Calculated properties

Q: What does harmonic transition-state theory on optB88-vdW//rev-vdW-DF2 give for the dissociation of adsorbed MoI₄ into adsorbed MoI₃ and I on NH-precovered Mo(110) (10.7 NH per nm²) (periodic surface cell of 1.12 square nanometres) (remark: the same calculation in rev-vdW-DF2 missed its lab check on clean surfaces' barriers; the barrier may be far too high, as the path may not begin at the reactant's lowest pose; the layer rearranges into a higher form than its reference, and a lower one may exist; may be too fast, as any rise to the separated fragments isn't counted)?
A: The log10 of the reaction probability per collision from the gas (300 °C, if the layer doesn't block it) is 0.0.

Task: estimate the harmonic transition-state theory on r2SCAN+rVV10//rev-vdW-DF2 result for the reaction Rh(CH2CHCHCH2)(Cp)* → Rh(CH2CHCCH2)(Cp)* + H* on Rh(111) precovered with 7.6 CO per nm² (1.57 nm² cell) (remark: the same calculation in rev-vdW-DF2 missed its lab check on clean surfaces' barriers; the slab's lower magnetic state isn't used; may be too fast, as any rise to the separated fragments isn't counted).
Answer: log10 of the reaction probability per collision from the gas (300 °C, if the layer doesn't block it) 0.0

Q: What does harmonic transition-state theory on rev-vdW-DF2 give for the reaction Ru(C2H5)Cp(CO)2* → Ru(C2H5)Cp(CO)* + CO* on Ru(0001) precovered with 3.1 C2H5 per nm² (periodic surface cell of 1.59 square nanometres) (remark: this method missed its lab check on clean surfaces' barriers; the barrier may be too high, as the path starts above the reactants' lowest state; any barrier to entering the layer is left out; may be too fast, as any rise to the separated fragments isn't counted)?
A: The log10 of the reaction probability per collision from the gas (300 °C, if the layer doesn't block it) is 0.0.

Q: What does harmonic transition-state theory on RPBE//rev-vdW-DF2 give for the reaction Ir(EtCp)(chd)* → Ir(cyclo[CH2CHCHCHCHCH])(EtCp)* + H* on Ir(211) precovered with 1.6 (EtCp) per nm² (1.82 nm² cell, chd: 1,3-cyclohexadiene) (remark: may be too fast, as any rise to the separated fragments isn't counted)?
A: The log10 of the reaction probability per collision from the gas (300 °C, if the layer doesn't block it) is -23.7.